AuMoTa [No. 65] by PET-OMat-S (machine-learned potential) => Θ$_D$ (elastic) 254.9 K
CGe$_8$Si$_3$ [No. 156] by HSE06 => Θ$_D$ (elastic) 416.1 K
AlSiTi$_2$ [No. 123] by HSE12 => Θ$_D$ (elastic) 642.2 K
NbRuZr [No. 107] by PBEsol => Θ$_D$ (elastic) 391.0 K
Al$_2$AuMg$_4$Pt$_3$ [No. 5] by PET-OMat-S (machine-learned potential) => Θ$_D$ (elastic) 255.7 K
Ba$_3$O$_2$S [No. 164] by PBEsol => Θ$_D$ (elastic) 270.6 K
NaMg2AlTe4 [I-42m] by PBEsol => Θ$_D$ (elastic) 159.2 K
BN$_4$PSi [No. 146] by PBEsol => Θ$_D$ (elastic) 859.2 K
Ag$_3$GeZr$_2$ [No. 25] by PBEsol => Θ$_D$ (elastic) 277.2 K
BaSr$_2$Zn [No. 123] by PBEsol => Θ$_D$ (elastic) 158.8 K
GeRu$_2$W [No. 123] by PBEsol => Θ$_D$ (elastic) 411.8 K
Ge$_6$NbTa$_2$ [No. 21] by PBEsol => Θ$_D$ (elastic) 441.7 K